Computed values

r²SCAN+rVV10 predicts that Cs3Sc2Cl9 (R-3c) (remark: without LO-TO splitting) has an ω_max(Γ) of 353 cm-1.

r²SCAN+U and HSE06 gives ScAlV2O6 (P1) (remark: signs depend on the cell's orientation) a piezoelectric tensor component e11 of 0.42 C m⁻², a piezoelectric tensor component e12 of -0.40 C m⁻², a piezoelectric tensor component e13 of -0.11 C m⁻², a piezoelectric tensor component e14 of 0.36 C m⁻², a piezoelectric tensor component e15 of 0.45 C m⁻² and a piezoelectric tensor component e16 of -0.35 C m⁻².

HSE06 with spin–orbit coupling predicts that electrons in AgCu2PS4 (I-42m) has a peak relaxation-time-normalized power factor at 300 K with S at least 100 μV K⁻¹ in absolute value of 7.7 ×10¹⁰ W/(m K² s).

r²SCAN+U gives MgZnFe4O8 (R3m) a magnetic moment of 0.7 μB per atom. In the lab, Mg0.5Zn0.5Fe2O4 (alloy, Fd-3m) shows a saturation moment per atom of 0.7 μB.

PBEsol with spin–orbit coupling gives Zr2Ir (I4/mcm) a high-energy cut-off of the phonon spectrum of 29 meV.

r²SCAN gives LiZnBO3 (P-1) (remark: has imaginary modes) an optical permittivity ε_opt of 2.93, a refractive index n of 1.71, a birefringence of 0.082, a sub-bandgap reflectance of 0.069, an electronic polarizability volume of 5.51 Å³ per formula unit and a highest polar LO phonon frequency of 1398 cm-1.

r²SCAN+rVV10 predicts that K2NaBP2 (C2/m) has a max. phonon frequency of 1177 cm-1, a highest zone-center longitudinal optical phonon frequency of 1177 cm-1, an average phonon frequency of 230 cm-1, a Debye temperature from the mean phonon frequency of 441 K, a width of the largest phonon bandgap of 621 cm-1 and a zero-point energy correction of 42.7 meV/atom.

r²SCAN predicts that Gd7YO12 (I212121) has a vibrational free energy F_vib at T = 50 K of 54 meV/atom, a vibrational free energy F_vib at T = 100 K of 52 meV/atom, a vibrational free energy F_vib at T = 200 K of 41 meV/atom, a vibrational free energy F_vib at T = 298 K of 21 meV/atom, a vibrational free energy F_vib at T = 600 K of -77 meV/atom and a vibrational free energy F_vib at T = 1000 K of -265 meV/atom.

r²SCAN+U gives CaCrP2O7 (P-1) (at 600 K) a κ_ph ∥ a of 2.1 W/(m K), a κ_L,b of 2.7 W/(m K) and a κ_L,c of 1.7 W/(m K).

r²SCAN with spin–orbit coupling gives conduction electrons in AgCd2AlSe4 (I-42m) a maximum power factor divided by relaxation time at 300 K of 1.5 ×10¹⁰ W/(m K² s), a maximum power factor divided by relaxation time at 600 K of 4.0 ×10¹⁰ W/(m K² s) and a maximum power factor divided by relaxation time at 900 K of 7.2 ×10¹⁰ W/(m K² s).

HSE06 with spin–orbit coupling predicts that conduction electrons in CaIn2As2 (R-3m) has a Seebeck coefficient (1e+18 cm⁻³ doping, 900 K) of -262 μV/K, a Seebeck coefficient (1e+19 cm⁻³ doping, 900 K) of -282 μV/K and a Seebeck coefficient (1e+20 cm⁻³ doping, 900 K) of -163 μV/K.

HSE gives Ag2Bi2Al2S3Cl8 (P-62c) an optical permittivity ε_opt of 3.95, a refractive index n of 1.99, a birefringence of 0.183, a sub-bandgap reflectance of 0.109 and an electronic polarizability volume of 53.6 Å³ per formula unit.

HSE06 with spin–orbit coupling gives conduction electrons in CaGa2SnO6 (R-3) a Seebeck coefficient (1e+18 cm⁻³ doping, 300 K) of -364 μV/K, a Seebeck coefficient (1e+19 cm⁻³ doping, 300 K) of -178 μV/K and a Seebeck coefficient (1e+20 cm⁻³ doping, 300 K) of -52 μV/K.

r²SCAN+rVV10 gives AgSeS2O8 (C2/m) (remark: has imaginary modes; without LO-TO splitting) an ω_max(Γ) of 1327 cm-1.

r²SCAN gives N-phase sodium niobate a highest polar LO phonon frequency of 858 cm-1.

r²SCAN+rVV10 predicts that Ag3CuI4 (I-42m) has a mass-specific isochoric heat capacity at 298 K of 0.219 J g⁻¹ K⁻¹.